2H-MoTe₂ in P6₃/mmc, substitutional I on the Te site by hybrid DFT (HSE06) => closest iodine–molybdenum distance, charge state 0 2.73 Å, displacement of I from the lattice site in charge state 0 0.05 Å, closest iodine–molybdenum distance, charge state -1 2.77 Å, displacement of I from the lattice site in charge state -1 0.06 Å